Simulation summary

r2SCAN run on HfO2 in Pca21, C on O's site next to interstitial H, charge +1, at a 3-fold site of O, C1 symmetry, local vibrational mode: the highest of 4, mainly a stretch of C-H finished: harmonic wavenumber = 3055 cm-1, harmonic wavenumber with deuterium substituted for the hydrogen atom of the defect = 2238 cm-1, vibrational frequency in the harmonic approximation with the defect's C labelled as ¹³C rather than ¹²C = 3047 cm-1
harmonic transition-state theory on optB88-vdW//rev-vdW-DF2 run on the reaction Ni(CH2CHCH2)2* → Ni(CH2CHCH2)(CH2CHCH)* + H* on Al/Ni-terminated NiAl(110) precovered with 2.1 CH2CHCH2 per nm², 0.94 nm² cell (remark: the same calculation in rev-vdW-DF2 missed its lab check on clean surfaces' barriers; may be too fast, as any rise to the separated fragments isn't counted) finished: log10 of the forward rate coefficient in s⁻¹ at 200 °C = 8.0, log10 of the forward rate coefficient in s⁻¹ at 300 °C = 9.1, log10 of the forward rate coefficient in s⁻¹ at 400 °C = 9.9